Simulation summary

OFR2 predicts that CrCoNi2S4 (P-42m) (remark: doubtful: it includes the strain energy of another functional's geometry) has a ΔE_mix vs. P-43m CrNi3S4 and P-43m CrCo3S4 of -12.06 meV atom⁻¹.